Simulation summary

formula & symmetry & method & remark & result \\
\hline
MgScInS4 (magnesium scandium indium sulfide) & No. 91 & DFT-HSE06 & - & theoretical direct gap E_g^dir 3.13 eV; bandgap calculated with spin–orbit coupling (SOC) 3.13 eV \\
GeTa2O6 & No. 15 & DFT-HSE06 & - & theoretical direct gap E_g^dir 3.39 eV \\
Ca3SbBO3 & No. 194 & r2SCANh & - & theoretical direct gap E_g^dir 3.35 eV; bandgap calculated with spin–orbit coupling (SOC) 2.87 eV; ρ 3.44 g cm⁻³; signed distance to the hull of all other phases (positive above) -46 meV/atom \\
Tm3CuGeS7 & No. 173 & DFT-HSE06 & 4f levels left out & theoretical direct gap E_g^dir 2.70 eV; bandgap calculated with spin–orbit coupling (SOC) 2.69 eV \\
tricalcium tungstate (Ca3WO6) & No. 148 & DFT-PBEsol & - & theoretical direct gap E_g^dir 3.41 eV \\
SrMgSbCl & No. 129 & DFT-HSE06 & - & theoretical direct gap E_g^dir 1.82 eV \\
ordered SrTe0.5S0.5 & No. 166 & r2SCANh & - & theoretical direct gap E_g^dir 3.24 eV; ρ 4.31 g cm⁻³; signed distance to the hull of all other phases (positive above) 44 meV/atom \\
yttrium dichloride (YCl2) & No. 194 & DFT-HSE06 & - & theoretical direct gap E_g^dir 1.78 eV \\
SrPH & No. 11 & HSEsol & - & theoretical direct gap E_g^dir 1.42 eV; ρ 3.28 g cm⁻³; signed distance to the hull of all other phases (positive above) -65 meV/atom \\
HfWSe4Cl2 & C2 & DFT-HSE06 & - & theoretical direct gap E_g^dir 1.48 eV; bandgap calculated with spin–orbit coupling (SOC) 1.12 eV \\
Sc4Nb4F27 & P-1 & DFT-HSE06 & - & theoretical direct gap E_g^dir 0.63 eV \\
Ca6TiO8 (calcium titanium oxide) & No. 225 & DFT-HSE06 & - & theoretical direct gap E_g^dir 5.25 eV; ρ 3.31 g cm⁻³; signed distance to the hull of all other phases (positive above) 19 meV/atom \\